Computed values

## HgO₂ (mercury peroxide) in Pnnm
r²SCAN results
E_f: 0.04 eV/atom

## Tc₂BeB in Amm2
r²SCAN results
crystallographic density Dx: 8.80 g/cm^3
energy relative to the most stable decomposition products: 96 meV atom⁻¹
cohesive energy (E_coh): 5.98 eV/atom
electronic density of states at the Fermi level N(EF): 0.53 per eV per atom

## Ca₃HgO₄ in C2/m, temperature: 300
r²SCAN+rVV10 results
r2SCAN Boltzmann-transport lattice thermal conductivity κl along the best-conducting direction at 300 K: 12.21 W/mK
κ_lat along the lowest-conductivity axis (T = 300 K, r2SCAN+rVV10): 6.86 W/mK
r2SCAN+rVV10 anisotropy ratio (max/min) of the lattice thermal conductivity at 300 K: 1.8
κL (avg., isotopically pure, 300 K, r2SCAN-BTE): 10.15 W/mK
average frequency-normalised phonon broadening at 300 K from r2SCAN including dispersion interactions: 1.7 %
off-diagonal share of the lattice thermal conductivity at 300 K from r2SCAN Boltzmann transport: 3 %

## LiW₂N₄H₃ in R3m
DD-r²SCANH with spin-orbit coupling results
excess of the smallest direct bandgap over the fundamental bandgap at the DD-r2SCANH level: 0.23 eV

## Cs₂HfF₆ (cesium hexafluorohafnate) in P3̄m1, gap: HSE06, wavelength: 589, thickness: 500
r²SCAN results
calculated Kane energy parameter of the lowest vertical band-to-band transition: 0.64 eV

## NaAcRh₄ in F4̄3m
r²SCAN results
net magnetization: 0.00 μ_B/atom

## HgSi₂O₄ in R3̄m
r²SCAN results
electron effective mass: 0.59 m_0

## Y3GaN in Pm-3m
GGA-PBEsol results
λ⟨ω²⟩: 176 meV²
ω_log: 19.5 meV